{"compound": "CaCoP2O7", "space_group": "P21/c, No. 14", "method": "HSE06", "maximum absolute local magnetic moment on Co (atomic-sphere integration) [μB]": 2.60}
{"compound": "Ra2La2Cu2Ti2O11", "space_group": "P4/mmm, No. 123", "method": "HSE06", "maximum absolute local magnetic moment on Cu (atomic-sphere integration) [μB]": 0.67}